Simulation summary

With DFT (LDA), we obtain for hexagonal MgAl7 intermetallic [P-6m2, hexagonal] (remark: doubtful: it includes the strain energy of another functional's geometry) an enthalpy of mixing ΔH_mix with respect to pure P63/mmc magnesium and P63/mmc aluminum of 3.965 meV per atom.